{"compound": "BeTaB", "space_group": "#194", "method": "GGA-PBE", "B0 [GPa]": 244}